Calculated properties

Calculations on H at the Σ9 (114)[1-10] symmetric tilt grain boundary in bcc W (interstitial, 4.69 solute atoms per nm²) with r2SCAN yield a shortest H-W distance of 1.96 Å, a Bader charge of the H solute of -0.43 e and an expansion normal to the boundary, relative to the clean one of 0.07 Å.